ZnNiHfMg (space group F-43m) | DFT (LDA) | elastic constant C44: 77.69 GPa | Poisson's ratio (Hill average): 0.308 | longitudinal speed of sound in a polycrystal: 4.736 km/s | transverse speed of sound in a polycrystal: 2.496 km/s | elastic Debye temperature: 337.3 K